First-principles data

When Mo2O13P3 (space group P21/c, monoclinic) is calculated with r2SCAN+U, the calculated band gap Eg is 0.80 eV.

We ran HSE06 hybrid DFT on uranium neptunium plutonium nitride (UNp2Pu3N6) (space group C2/m, monoclinic) and found that its calculated band gap Eg is 0.00 eV.

When C6H9KO8 (space group P21, monoclinic) is calculated with HSE06 hybrid DFT, the calculated band gap Eg is 6.32 eV.

We ran HSE06 hybrid DFT on Na3Ni3IO8 (space group R-3m) and found that its calculated band gap Eg is 2.45 eV.

When rubidium mercury manganese bromide (RbHg2MnBr8) (space group P-1, triclinic) is calculated with HSE06 hybrid DFT, the calculated band gap Eg is 1.19 eV.

When K2ClF6H (space group P-1, triclinic) is calculated with HSE06 hybrid DFT, the calculated band gap Eg is 5.76 eV.

We ran HSE06 hybrid DFT on Cs5IF4 (space group C2/m, monoclinic) and found that its calculated band gap Eg is 4.49 eV.

We ran HSE06 hybrid DFT on Cs2H2SiP4O14 (space group P-1, triclinic) and found that its calculated band gap Eg is 7.13 eV.

When zinc scandium indium telluride (ZnScInTe3) (space group Pnma, orthorhombic) is calculated with HSE06 hybrid DFT, the calculated band gap Eg is 1.12 eV.

When rubidium palladium platinum arsenide (Rb4PdPtAs2) (space group C2/m, monoclinic) is calculated with HSE06 hybrid DFT, the calculated band gap Eg is 0.00 eV.

We ran HSE06 hybrid DFT on rubidium thallium nickel fluoride (Rb2TlNi2F7) (space group I4/mmm, tetragonal) and found that its calculated band gap Eg is 5.04 eV.

We ran HSE06 hybrid DFT on C5H8LiNO4 (space group P212121, orthorhombic) and found that its calculated band gap Eg is 6.32 eV.

We ran r2SCAN meta-GGA on Hf5CuSn3 (space group P63/mcm) and found that its calculated band gap Eg is 0.00 eV.

We ran r2SCAN meta-GGA on the Ta-V-W compound TaV2W2 (space group R-3m, rhombohedral) and found that its calculated band gap Eg is 0.00 eV.

When the Nb-Ni-Zn compound NbNiZn (space group P-62m, hexagonal) is calculated with r2SCAN meta-GGA, the calculated band gap Eg is 0.00 eV.

We ran HSE06 hybrid DFT on WP3O9 (space group Cc, monoclinic) and found that its calculated band gap Eg is 3.57 eV.

We ran HSE06 hybrid DFT on the Y-Rh-Pd-Sn compound Y3RhPd2Sn3 (space group P-62m, hexagonal) and found that its calculated band gap Eg is 0.00 eV.

We ran HSE06 hybrid DFT on calcium tantalum tungsten oxide (Ca2TaWO6) (space group P21/c, monoclinic) and found that its calculated band gap Eg is 1.92 eV.

When C8H10Br2N6O2Zn (space group P-1) is calculated with HSE06 hybrid DFT, the calculated band gap Eg is 4.49 eV.

We ran HSE06 hybrid DFT on ScPSe3S (space group P-1) and found that its calculated band gap Eg is 2.06 eV.

When triclinic CaGe2O5 is calculated with HSE06 hybrid DFT, the calculated band gap Eg is 4.63 eV.

We ran HSE06 hybrid DFT on calcium gallium telluride (CaGa6Te10) (space group C2, monoclinic) and found that its calculated band gap Eg is 1.67 eV.

We ran HSE06 hybrid DFT on SmHIBr (space group R3m) (remark: 4f levels left out) and found that its calculated band gap Eg is 4.06 eV.

We ran HSE06 hybrid DFT on C2H9N5O7 (space group P-1, triclinic) and found that its calculated band gap Eg is 2.95 eV.

We ran HSE06 hybrid DFT on Ca2NiPoO6 (space group P21/c) and found that its calculated band gap Eg is 1.98 eV.

When FeBa3Sb2O6 (space group C2/m, monoclinic) is calculated with HSE06 hybrid DFT, the calculated band gap Eg is 0.00 eV.

We ran HSE06 hybrid DFT on Cs4GeBr6 (space group R-3c, rhombohedral) and found that its calculated band gap Eg is 4.34 eV.

We ran HSE06 hybrid DFT on NbVS4 (space group Cmm2) and found that its calculated band gap Eg is 1.01 eV.

We ran HSE06 hybrid DFT on InBa2SbTe5 (space group Pnma, orthorhombic) and found that its calculated band gap Eg is 1.23 eV.

When sodium manganese sulfide (Na2MnS3) (space group C2/m, monoclinic) is calculated with HSE06 hybrid DFT, the calculated band gap Eg is 1.33 eV.

When NH4YbP2O7 (space group P21/c) is calculated with HSE06 hybrid DFT, the calculated band gap Eg is 4.95 eV.

When YYbGe2O7 (space group C2, monoclinic) is calculated with r2SCAN meta-GGA, the calculated band gap Eg is 1.04 eV.